monoclinic Zr5NbC6 (C2/m)
functional: r2SCAN
nearest-neighbour Nb–C distance: 2.29 angstrom
nearest-neighbour Zr–C distance: 2.33 angstrom

orthorhombic Ca3Cu4Sn4 (Immm)
functional: r2SCAN
Cu–Cu nearest-neighbor distance: 2.54 angstrom
nearest-neighbour Cu–Sn distance: 2.65 angstrom
nearest-neighbour Ca–Sn distance: 3.12 angstrom

orthorhombic Hf6MnRh5 (Immm)
functional: r2SCAN
nearest-neighbour Hf–Rh distance: 2.74 angstrom
nearest-neighbour Hf–Mn distance: 2.77 angstrom

Sr4YbF10 (I4/mmm)
functional: r2SCAN
nearest-neighbour Yb–F distance: 2.44 angstrom
nearest-neighbour Sr–F distance: 2.50 angstrom

trigonal Tl3Mg2MnCl9 (P-3m1)
functional: r2SCAN+U+rVV10
nearest-neighbour Mg–Cl distance: 2.47 angstrom
nearest-neighbour Mn–Cl distance: 2.50 angstrom
nearest-neighbour Tl–Cl distance: 3.50 angstrom

tetragonal Ir2TaGa (P4/mmm)
functional: r2SCAN
nearest-neighbour Ir–Ga distance: 2.62 angstrom
nearest-neighbour Ir–Ta distance: 2.79 angstrom

hexagonal Sc6FeS2 (P-62m)
functional: r2SCAN
nearest-neighbour Sc–Fe distance: 2.59 angstrom
nearest-neighbour Sc–S distance: 2.77 angstrom

Pb2CeMnO6 (C2/m)
functional: r2SCAN+U
nearest-neighbour Mn–O distance: 1.91 angstrom
nearest-neighbour Ce–O distance: 2.17 angstrom
nearest-neighbour Pb–O distance: 2.51 angstrom

RbCdPuS3 (P21/m)
functional: r2SCAN+rVV10
nearest-neighbour Cd–S distance: 2.47 angstrom
nearest-neighbour Pu–S distance: 2.74 angstrom
nearest-neighbour Rb–S distance: 3.35 angstrom

rhombohedral Sc3Ag2Zn7 (R-3m)
functional: r2SCAN
Zn–Zn nearest-neighbor distance: 2.56 angstrom
nearest-neighbour Ag–Zn distance: 2.66 angstrom
nearest-neighbour Sc–Zn distance: 2.98 angstrom
nearest-neighbour Sc–Ag distance: 3.02 angstrom

monoclinic Rb3YNp2Te6 (C2/m)
functional: r2SCAN+rVV10
nearest-neighbour Y–Te distance: 3.11 angstrom
nearest-neighbour Np–Te distance: 3.17 angstrom
nearest-neighbour Rb–Te distance: 3.61 angstrom

PrY3V4O16 (C222)
functional: r2SCAN
nearest-neighbour V–O distance: 1.70 angstrom
nearest-neighbour Y–O distance: 2.29 angstrom
nearest-neighbour Pr–O distance: 2.41 angstrom

monoclinic V2WMoC3 (Cm)
functional: r2SCAN
nearest-neighbour V–C distance: 2.02 angstrom
nearest-neighbour Mo–C distance: 2.08 angstrom
nearest-neighbour W–C distance: 2.08 angstrom

orthorhombic ScHf3Ir4 (Pmmm)
functional: r2SCAN
nearest-neighbour Hf–Ir distance: 2.80 angstrom
nearest-neighbour Sc–Ir distance: 2.83 angstrom

La2Ni4SnP3 (P-4m2)
functional: r2SCAN
nearest-neighbour Ni–P distance: 2.31 angstrom
nearest-neighbour Ni–Sn distance: 2.48 angstrom
nearest-neighbour La–Ni distance: 3.06 angstrom

Y5Cu4Zn (P4/mmm)
functional: r2SCAN
nearest-neighbour Y–Cu distance: 2.99 angstrom
nearest-neighbour Y–Zn distance: 3.07 angstrom

tetragonal Ta3Nb2Au (P4/mmm)
functional: r2SCAN
nearest-neighbour Ta–Nb distance: 2.81 angstrom
nearest-neighbour Ta–Au distance: 2.88 angstrom

monoclinic CH5ClNO3PZn (P21/c)
functional: r2SCAN+rVV10
nearest-neighbour N–H distance: 1.03 angstrom
nearest-neighbour H–C distance: 1.09 angstrom
nearest-neighbour P–O distance: 1.52 angstrom
nearest-neighbour Zn–O distance: 1.93 angstrom
nearest-neighbour Zn–Cl distance: 2.24 angstrom

tetragonal PuOSe (P4/nmm)
functional: r2SCAN
nearest-neighbour Pu–O distance: 2.33 angstrom
nearest-neighbour Pu–Se distance: 3.04 angstrom

orthorhombic Y2AlTe (Cmcm)
functional: r2SCAN+rVV10
Al–Al nearest-neighbor distance: 2.71 angstrom
nearest-neighbour Y–Te distance: 3.07 angstrom
nearest-neighbour Y–Al distance: 3.09 angstrom

triclinic CuC5NH3I4 (P-1)
functional: r2SCAN+rVV10
nearest-neighbour C–H distance: 1.08 angstrom
nearest-neighbour C–N distance: 1.34 angstrom
C–C nearest-neighbor distance: 1.39 angstrom
nearest-neighbour Cu–N distance: 2.02 angstrom
nearest-neighbour C–I distance: 2.09 angstrom
nearest-neighbour Cu–I distance: 2.58 angstrom

tetragonal Li2Nb2OsIrGa2 (P-4m2)
functional: r2SCAN
nearest-neighbour Li–Ga distance: 2.64 angstrom
nearest-neighbour Os–Ga distance: 2.64 angstrom
nearest-neighbour Li–Nb distance: 2.65 angstrom
nearest-neighbour Nb–Ir distance: 2.66 angstrom

NiTaO4 (I41md)
functional: r2SCAN+U
nearest-neighbour Ni–O distance: 1.92 angstrom
nearest-neighbour Ta–O distance: 1.94 angstrom

monoclinic Y2ZnSi2 (C2/m)
functional: r2SCAN
Si–Si nearest-neighbor distance: 2.32 angstrom
nearest-neighbour Zn–Si distance: 2.40 angstrom
nearest-neighbour Y–Si distance: 2.92 angstrom
nearest-neighbour Y–Zn distance: 2.98 angstrom